formula & symmetry & case & method & remark & result \\
\hline
Cu2ZnSnO4 & P-3m1 & -2.4% biaxial strain in the (0001) plane & PBEsol & doubtful & magnetization M 0.07 μB/atom \\
Ti-Ga-Al compound Ti2GaAl & No. 123 & +4.5% axial strain in the [110] direction & LDA & - & calculated energy gap 0.00 eV \\